Calculated properties

PbSn5Se5S (Cm, monoclinic) by DFT (LDA) (remark: doubtful: it includes the strain energy of another functional's geometry) => energy of mixing from PbSn5Se6 and PbSn5S6 in the C2/m structure 2.327 meV/atom